FeCo4Ga3 (P4/mmm), neutral Co vacancy (14-fold site), 32-atom cell, from the pure elements | GGA-PBEsol | energy of formation 1.0 eV
NiFe, film, in (110) orientation,, about 9 Å thick ({100} on the underlying cubic axes), with Cu for the outermost Fe | GGA-PBEsol | mean distance to the closest neighbouring atom 2.432 angstrom | vertical height h between the lowest and highest atoms 6.992 angstrom | substituent–host nearest-neighbor distance in the film 2.478 angstrom
TeBiCl (Cmc2₁, No. 36) | PET-MAD-S 1.6+D3(BJ) (machine-learned potential) | V/N 33 A^3/atom
BaMo₂F₈(010) surface (Immm, No. 71), 4.2 Å film | r²SCAN+D3(BJ) (remark: not the ground state) | ionisation energy 5.4 eV
Ca₄PdAu₂Ag(112̄0) surface (R3̄m, No. 166), 10.1 Å film | PET-OMat-S (machine-learned potential) | γ_surf 0.5 J/m2
D022 MoNi₃, Va_Mo⁰, 36-atom cell | HSE | electronic density of states near the Fermi level (within about 0.4 eV) 0.458 states/eV per atom
IrNi5 (C2/m), (100) surface, 15.0 Å film | r²SCAN (remark: doubtful) | γ_surf 2.3 J/m2
Zn2OS (I-42d) | HSE12 | calculated band-gap energy 2.9 eV [measured: ZnO0.5S0.5 (alloy): band gap 2.6 eV (films by pulsed laser deposition and ALD)]
Ti2Ag (I4/mmm), Y substituting for Ag, 1 in 9 | r²SCAN+SOC | substitution energy 1.4 eV
TaPt₂, film, in (001) orientation,, about 8 Å thick ({11-20} on the underlying hexagonal axes), with Nb for the outermost Ta | r²SCAN | electron work function 4.1 eV
WMo3Ru4 (P-6m2) | PET-OMAD-S (machine-learned potential) | lowest zone-center optical phonon frequency (negative if imaginary) 46.40 1/cm
MgPb₃SnS₅ (Cm, No. 8), Pbᵢ⁰, 30-atom cell, from the pure elements | vdW-DF3-opt1 (remark: doubtful: it includes the strain energy of another functional's geometry) | energy of formation 2.1 eV
CaMgY₂Au₄ (R3̄m, No. 166), Cd_Ca, 1 in 4 | r²SCAN | unit-cell edge length a 4.953 angstrom | c-axis length 24.22 angstrom | mean distance between the dopant and its 8 nearest neighbours 3.081 angstrom | ΔV/V (per-atom volumes) -1.327 %
Zr₈Al₃In (Imm2, No. 44) | N12 | electronic density of states near the Fermi level (within about 0.4 eV) 0.960 states/eV per atom | mixing energy relative to Zr₂In and Zr₂Al in the P63/mmc structure 3.052 meV/atom
Mg₃Nb₆O₁₁ (P3̄m1, No. 164), Mo_Nb, 1 in 12 | vdW-DF-cx (remark: doubtful: it includes the strain energy of another functional's geometry) | substitution energy 1.4 eV
CaLa₃In₈ (R3m, No. 160) | BLYP (remark: doubtful: it includes the strain energy of another functional's geometry) | formation energy per atom -0.3 eV atom⁻¹